1. SrGeTeO6 in P312, (0001) surface: band alignment (HSE06, as a correction to r2SCAN) (remark: about 2.9 eV more on a face of like energy) barrier for holes from cubic SiC by HSE06 -0.94 eV
2. InGa2AlO6 (110) in C2/c, No. 15: band alignment (HSE06, as a correction to r2SCAN) (remark: about 0.4 eV more on a face of like energy) barrier for holes from cubic SiC by HSE06 1.33 eV